{"compound": "zinc-blende ZnS", "space_group": "F-43m", "system": "Cu dopant on a Zn site, net charge -1 e", "method": "DFT (r2SCAN)", "4-atom average of the S net atomic charge (Bader) at 2.3 Å from the defect center [e]": -0.92, "11-atom average of the Zn net atomic charge (Bader) at 3.8 Å from the defect center [e]": 0.93}
{"compound": "bare, unpassivated (-111) surface of the monoclinic polymorph of HfO2", "system": "S atom (in ClOS; bonded to O and Cl, and to O of the surface) of reacted SOCl2 (split into ClOS (on Hf and O) and Cl (on Hf)), surface coverage 0.76 nm⁻²", "method": "r2SCAN on r2SCAN+rVV10 geometries", "remark": "other products may be lower", "ground-state Bader charge of S [e]": 2.24}